Simulation summary

compound; case; method; remark; result
a-SiO2 with an OH site density of 4.1 sites/nm²; "reaction O-H* + Hf(NEtMe)4 → O-Hf(NEtMe)3* + HNEtMe (Hf(NEtMe)4 = tetrakis(ethylmethylamido)hafnium) at a full inhibitor layer of bis(dimethylamino)dimethylsilane (bound by SiMe2(NMe2)2 + H* → SiC4H12N* + C2H7N; 2.1 per nm²), surface cell area 1.45 nm², p = 10 Pa"; transition-state theory on rev-vdW-DF2//r2SCAN+rVV10; "not checked against measurements; from a constrained structure, not a true saddle; one patch of a glass that a learned potential made; the slab has a lower form; with estimated vibrations"; "log10(r_net / s⁻¹) per site at 150 °C, competing reactions neglected -11.6; log10(r_net / s⁻¹) per site at 250 °C, competing reactions neglected -10.9; log10(r_net / s⁻¹) per site at 350 °C, competing reactions neglected -10.4"
Mo-doped ferromagnetic Co(0001) (one Co site substituted, 4.0 Å below the surface); -; rev-vdW-DF2; -; "Mo z-coordinate relative to the top atoms of the clean slab (positive towards vacuum) -3.96 Å; Mo displacement from the ideal lattice site 0.01 Å; nearest Mo–Co separation 2.48 Å; Bader effective charge of Mo 0.61 e; change in the slab's magnetic moment -5.4 μB; Δr_max (host atoms) 0.06 Å"